Computed values

We ran BEEF-vdW on MnFe2Ni3 (Amm2) and found that its D(E) averaged from about 0.2 eV below to about 0.2 eV above EF is 1.102 states/eV per atom, its spin polarization near the Fermi level is -28.41 % and its maximum local spin moment is 2.712 μ_B.

We ran SG4 on a (101) film of Th₂Ge (about 12 Å thick, with Zn for the outermost Ge) and found that its D(E) averaged from about 0.2 eV below to about 0.2 eV above EF is 1.165 states/eV per atom.

We ran LDA on a (110)-oriented surface of AuPt₅V₄ (P4/mmm) (7.6 Å film) and found that its D(E) averaged from about 0.2 eV below to about 0.2 eV above EF is 1.267 states/eV per atom.

We ran HSE12s on a (11-20) film of ZnCuPt₂Sc₄ (about 9 Å thick ({110} on the underlying cubic axes), with Ni for the outermost Cu) and found that its D(E) averaged from about 0.2 eV below to about 0.2 eV above EF is 0.622 states/eV per atom.